{"compound": "ordered Hf0.25Zr0.75O2", "space_group": "C222, orthorhombic", "system": "biaxially strained by +0.75% in the (001) plane", "method": "DFT (PBE)", "energy relative to the unstrained cell [meV/atom]": 0.853, "mean in-plane stress, positive in tension [GPa]": 1.281}
{"compound": "ordered Ge0.3Si0.7", "space_group": "Cm, monoclinic", "system": "+2% equibiaxial strain in (100), other strain components zero", "method": "DFT (PBE)", "remark": "doubtful", "energy relative to the unstrained cell [meV/atom]": 10.29}
{"compound": "Ta3NiSi4", "space_group": "Pm, monoclinic", "system": "biaxially strained by -1.5% in the (001) plane", "method": "DFT (PBEsol)", "energy relative to the unstrained cell [meV/atom]": 4.011, "mean in-plane stress, positive in tension [GPa]": -2.955}
{"compound": "cuprite (Cu2O)", "system": "biaxially strained by +1.5% in the (001) plane", "method": "BLYP", "energy relative to the unstrained cell [meV/atom]": 1.188, "mean in-plane stress, positive in tension [GPa]": 0.898}